We ran DFT (r2SCAN) on a neutral palladium vacancy defect (Vac_{Pd}) in rhombohedral YRh2PdGa4 in R-3m, no. 166 (32-atom host supercell) and found that its mean outward relaxation of the nearest neighbours around the defect is -0.153 angstrom and its largest displacement of a host atom is 0.190 angstrom. We ran DSH on substitutional silver on the aluminum site (Ag_{Al}) (site 2 of 2) in monoclinic monocalcium aluminate (CaAl2O4) in P2_1/m, no. 11 (1 out of 8) and found that its calculated highest occupied to lowest unoccupied eigenvalue gap is 4.380 eV. We ran optPBE-vdW on a neutral oxygen vacancy defect (Vac_{O}) (site 5 of 8) in triclinic Cd4Sn5GeO16 in P-1, no. 2 (26-atom supercell, referenced to the pure elements) (remark: doubtful: it includes the strain energy of another functional's geometry) and found that its defect formation energy is 2.7 eV. When tetragonal NiBiO4 in I4_1md, no. 109 is calculated with DFT (r2SCAN), the net magnetization is 0.2 Bohr magnetons per atom. We ran DFT (r2SCAN) on triclinic Co4CuAg5Al4 in P-1, no. 2 and found that its average distance between Cu and its 12 nearest neighbours is 2.816 angstrom. When Sc2AlSi2 in P4/mbm is calculated with LDA+SOC, the near-Fermi-level density of states (DOS, window half-width ≈ 0.4 eV) is 0.374 states/eV per atom. When a neutral tellurium vacancy defect (Va_{Te}) (site 1 of 4) in monoclinic HfZr2VTe8 in P2/m, no. 10 (24-atom host supercell) is calculated with r2SCAN+D3(BJ), the near-Fermi-level density of states (DOS, window half-width ≈ 0.4 eV) is 0.290 states/eV per atom, the spin polarisation of the electronic states near the Fermi level is 45.56 %, the total magnetization of the cell is 4.067 Bohr magnetons and the max. atomic spin moment m_s is 2.154 Bohr magnetons. When substitutional strontium on the barium site (Sr_{Ba}) (next to 6 Ba, 3 Pt and 4 Si) in orthorhombic Ba2PtSi in Amm2, no. 38 (1 out of 16) is calculated with DFT (r2SCAN), the near-Fermi-level density of states (DOS, window half-width ≈ 0.4 eV) is 0.566 states/eV per atom. We ran WC on tetragonal K2TaNbO6 in I4mm, no. 107 and found that its volume is 13 Å³ per atom. When monoclinic K2IrO4 in C2/m, no. 12 is calculated with DFT (r2SCAN), the near-Fermi-level density of states (DOS, window half-width ≈ 0.2 eV) is 0.414 states/eV per atom, the spin polarisation of the electronic states near the Fermi level is 98.92 % and the max. atomic spin moment m_s is 0.410 Bohr magnetons. We ran DFT (PBEsol) on Ir substituting for Cu in chalcopyrite CuInS2 in I-42d (1 in 8) (remark: doubtful: the moment doesn't fit the electron count, so bands are partly filled on this k-mesh) and found that its calculated highest occupied to lowest unoccupied eigenvalue gap is 0.000 eV. We ran TASK on hexagonal ThPtAl in P-62m, no. 189 and found that its calculated electronic band gap is 0.0 eV. We ran BEEF-vdW on monoclinic Mg6Cd15SbTe20 in Cm, no. 8 (remark: doubtful: the moment doesn't fit the electron count, so bands are partly filled on this k-mesh) and found that its max. atomic spin moment m_s is 0.083 Bohr magnetons. When a sheet of GeP in R-3m (1 layer) is calculated with r2SCAN+D3(BJ), the cleavage energy E_cl is 0.3 J/m2. We ran DFT (r2SCAN) on a neutral tellurium vacancy defect (Vac_{Te}) (site 3 of 5) in triclinic Sn2Ge4SeTe5 in P1, no. 1 (24-atom supercell, referenced to the pure elements) (remark: doubtful: it includes the strain energy of another functional's geometry) and found that its defect formation energy is 1.8 eV. When orthorhombic Pb5SSe2Te2(100) surface in Immm, no. 71 (slab thickness = 8.8 Å) is calculated with DFT (r2SCAN), the surface energy σ is 0.2 J/m2. When monoclinic AlB3PSb3 in Pm, no. 6 is calculated with DFT (r2SCAN), the volume is 19 Å³ per atom. When orthorhombic La4Ir3Cu in Pmm2, no. 25 is calculated with r2SCAN+SOC, the near-Fermi-level density of states (DOS, window half-width ≈ 0.4 eV) is 0.551 states/eV per atom. We ran r2SCAN+rVV10 on the (100) surface of FeIr2Rh in I4/mmm (7.6 Å film) and found that its net magnetization is 1.0 Bohr magnetons per atom. We ran hybrid DFT (HSE06) on In substituting for Hg in Ag2HgSnSTe3 in Cm (1 in 4) and found that its calculated widest DOS gap near the Fermi level E_F is 0.202 eV and its calculated highest occupied to lowest unoccupied eigenvalue gap is 0.000 eV. We ran DFT (r2SCAN) on a neutral oxygen vacancy defect (Vac_{O}) (2-fold site) in monoclinic AuAsO3 in C2/m, no. 12 (30-atom supercell, referenced to the pure elements) and found that its defect formation energy is 3.2 eV. We ran r2SCAN+rVV10 on Sr3Ni4Sb4 in I-42m and found that its near-Fermi-level density of states (DOS, window half-width ≈ 0.4 eV) is 0.615 states/eV per atom. We ran hybrid DFT (HSE06) on orthorhombic LaAuS2 in Pmma, no. 51 and found that its formation energy is -1.5 eV per atom. When a neutral oxygen interstitial (O_{i}) in cubic AgIn2 in Fm-3m, no. 225 (24-atom simulation cell, Ag-rich chemical potentials) is calculated with DFT (PBEsol) (remark: doubtful), the defect formation energy is -0.9 eV. When a neutral ruthenium antisite on the tungsten site (Ru_{W}) in orthorhombic WMoRuRh in Pmmm, no. 47 (32-atom supercell, referenced to the pure elements) is calculated with DFT (r2SCAN), the defect formation energy is 0.0 eV. We ran DFT (PBEsol) on monoclinic Ca2OsInO6 in P2_1/c, no. 14 (remark: not the ground state) and found that its max. atomic spin moment m_s is 1.516 Bohr magnetons. When a (110) film of WRu3Al2 (about 8 Å thick ({110} on the underlying cubic axes), with Cu for the outermost Al) is calculated with HISS, the near-Fermi-level density of states (DOS, window half-width ≈ 0.2 eV) is 0.474 states/eV per atom. We ran DFT (r2SCAN) on tetragonal Cs5AuO2Se in P4/mmm, no. 123 and found that its a is 5.900 angstrom and its c-axis lattice parameter is 9.697 angstrom. We ran DFT (r2SCAN) on monoclinic Sr4SiGe3F4 in Pm, no. 6 and found that its direction-averaged hole mass m_h (harmonic mean) is 0.949 m_e and its alloy formation enthalpy from the R-3m parent compounds SrGeF and SrSiF is 2.172 meV/atom. When a neutral gallium vacancy defect (Vac_{Ga}) (site 3 of 5) in monoclinic Ga5N2P2Sb in Cm, no. 8 (30-atom host supercell) is calculated with hybrid DFT (HSE06), the near-Fermi-level density of states (DOS, window half-width ≈ 0.4 eV) is 0.142 states/eV per atom. We ran DFT (PBEsol) on a neutral indium vacancy defect (Vac_{In}) in orthorhombic YScInN3 in Imm2, no. 44 (30-atom host supercell) (remark: doubtful: the moment doesn't fit the electron count, so bands are partly filled on this k-mesh) and found that its total magnetization of the cell is 1.802 Bohr magnetons and its max. atomic spin moment m_s is 0.210 Bohr magnetons. We ran OFR2 on substitutional antimony on the tungsten site (Sb_{W}) in hexagonal WAl5 in P6_322, no. 182 (1 out of 8) (remark: doubtful: it includes the strain energy of another functional's geometry) and found that its energy of substitution is 4.0 eV.